Calculated properties

| Crystal | Case | Theory | Remark | Thermochemical threshold energy at 0 K [eV] |
|---|---|---|---|---|
| dissociative electron capture by gaseous Mn(OH)(CO)3 to form the Mn(CO)3⁻ anion and neutral OH | - | PBE0-D3(BJ)//ωB97X-D3(BJ) | not checked against measurements; the double hybrid and the other functionals disagree; a ground state's spin is unsure | 2.54 |
| e + SeBr(NH2) → NH2 + SeBr+ + 2e (dissociative ionization, gas phase) | - | r2SCAN-D4//ωB97X-D3(BJ) | not checked against measurements | 11.43 |
| dissociative electron attachment to gas-phase Nb(SiH3)Cl4 yielding Nb(SiH3)Cl3⁻ + Cl | - | r2SCAN-D4//ωB97X-D3(BJ) | not checked against measurements | 0.97 |
| gas-phase dissociative ionization e⁻ + SnCl3(OSiMe3) → SnCl2(OSiMe3)⁺ (rearranged) + Cl + 2 e⁻ | - | PBE0-D3(BJ)//ωB97X-D3(BJ) | not checked against measurements | 10.33 |
| gas-phase dissociative ionization e⁻ + GeMe3(CF3) → GeMe2(CF3)⁺ + CH3 + 2 e⁻ | - | B2GP-PLYP-D3(BJ)//ωB97X-D3(BJ) | not checked against measurements | 10.68 |
| dissociative electron attachment to gas-phase SiH3(NH2) yielding SiH2(NH2)⁻ + H | - | ωB97M-V//ωB97X-D3(BJ) | not checked against measurements | 2.83 |
| H⁻ formation from gaseous HfHCl3 by electron-induced ion-pair dissociation, leaving HfCl3⁺ | - | r2SCAN-D4//ωB97X-D3(BJ) | not checked against measurements | 10.26 |
| gas-phase dissociative ionization e⁻ + GaMe2Et → GaMeEt + CH3⁺ + 2 e⁻ | - | ωB97M-V//ωB97X-D3(BJ) | not checked against measurements | 12.95 |
| gas-phase dissociative electron attachment e⁻ + InMeCl → InCl + CH3⁻ | - | CCSD(T)//ωB97X-D3(BJ) | not checked against measurements | 0.47 |
| gas-phase dissociative electron attachment e⁻ + HfCl3(Me-amd) → HfCl3⁻ + Me-amd | Me-amd: N,N'-dimethylacetamidinato | PBE0-D3(BJ)//ωB97X-D3(BJ) | not checked against measurements | 3.86 |
| gas-phase dissociative electron attachment e⁻ + Si(vinyl) → Si + C2H3⁻ | - | B2GP-PLYP-D3(BJ)//ωB97X-D3(BJ) | not checked against measurements | 2.81 |
| ionizing electron collision that splits a free PtCl molecule to give Cl + Pt⁺ + 2e | - | r2SCAN-D4//ωB97X-D3(BJ) | not checked against measurements | 12.58 |
| the gas-phase dissociative ionization e⁻ + MnCl3 → MnCl2⁺ + Cl + 2 e⁻ | - | B2GP-PLYP-D3(BJ)//ωB97X-D3(BJ) | not checked against measurements; spin-contaminated | 12.45 |
| gas-phase dissociative ionization e⁻ + Mo(NtBu)(NH2) → Mo(NtBu) + NH2⁺ + 2 e⁻ | - | r2SCAN-D4//ωB97X-D3(BJ) | not checked against measurements; a ground state's spin is unsure | 15.38 |
| dissociative electron capture by gaseous AlH2(NH2) to form the AlH2⁻ anion and neutral NH2 | - | r2SCAN-D4//ωB97X-D3(BJ) | not checked against measurements | 3.48 |
| H⁻ formation from gaseous HOCO by electron-induced ion-pair dissociation, leaving CO2⁺ | parent molecule: hydroxyformyl radical | ωB97M-V//ωB97X-D3(BJ) | not checked against measurements | 12.88 |